[PBE] ordered Ge0.5Si2.5N4 (Pm, #6): CBM effective mass = 0.46 m_e
[LDA] AgIn (C2/m, #12), +1.5% biaxial strain in the (001) plane (remark: doubtful): elastic strain energy = 2.655 meV atom⁻¹